DFT results

## B4PAsBiSb (Pm)
revTPSS results
remark: doubtful: it includes the strain energy of another functional's geometry
alloy formation enthalpy from the R3m parent compounds B4PAsSb2 and B4PAsBi2: 2.843 meV atom⁻¹